a SrCa2Te3(0 0 1) slab (Immm) (film thickness 13.6 Å) was studied in PET-OMat-S+D3(BJ) (machine-learned potential), where its surface formation energy equals 0.9 J/m2.